Computed values

crystal; system; functional; remark; unrelaxed removal energy of neutral Hf (all atoms fixed) [eV]
bare monoclinic HfO2(-111) slab; recoil ejection of Hf from the surface, Hf knocked outward at 0° to the surface normal, starting 0.91 Å below the highest atom, 6 Hf-O bonds to the substrate, 1.31 nm² supercell at 0 K; r2SCAN+rVV10 on r2SCAN geometries; not checked against measurements; 24.94